| Formula | Space group | Case | Functional | Electron affinity [eV] |
|---|---|---|---|---|
| SnGe3Te4 | No. 31 | (100)-oriented surface, top layer Ge2Te2, then SnGeTe2, from the bulk band edges | HSE | 3.76 |
| AgCd2GaS4 | I-42m | (101) surface, ending in half a plane of Ag over S, from the bulk band edges | HSE | 4.35 |
| Sr4Ga(CN2)N3 | P21/c | (001) surface, ending in half a plane of Sr over half a plane of Sr, N, 2 N, Sr, SrGaCN, N, N, SrGaCN, Sr, 2 N, N and 2 Sr, from the bulk band edges | r²SCAN | 0.25 |
| δ1-LiZnPO4 | - | (100)-oriented surface, top layer LiZnO2, then O, from the bulk band edges | HSE | 1.80 |